* LuAuIn [P31m, #157], Ga_Au center (next to 3 In and 6 Lu), 1 in 9: DFT (r2SCAN) average DOS within approximately ±0.4 eV of the Fermi level 0.340 states/eV per atom
* CoPtNi2Si5 [P3m1]: optB88-vdW average DOS within approximately ±0.4 eV of the Fermi level 0.380 states/eV per atom